Compound; Space group; Method; E_form [eV atom⁻¹]
ZnIrSr; Imma; r²SCAN; -0.30
KPuP2O8; C2/m; r2SCAN+U; -2.65
Mn5ZnGa2; I4/mmm; r²SCAN; -0.14
NpMgBr6; C2/m; r2SCAN+rVV10; -1.62
Tl4PoSe4; C2/m; r2SCAN+rVV10; -0.39
Pt3RhSi4; Pm; r²SCAN; -0.77
Al4Au4Ba3; Cmcm; r²SCAN; -0.69
AgHf2Mg; P4mm; r²SCAN; -0.10
CuBiLaBaO5; P4mm; r2SCAN+U; -2.24
FrF2; I4/mmm; r²SCAN; -1.99
BaLiPO4; P63; r²SCAN; -2.93
TaCuAg2S4; Pmn21; r²SCAN; -0.59
Nb4C3N; P2/c; r²SCAN; -0.79
Rb3HIBr; C2/m; r2SCAN+rVV10; -1.27
AuIr2CoLa6; R3; r²SCAN; -0.51
Bi2Mn3Ra2O2; I4/mmm; r²SCAN; -1.28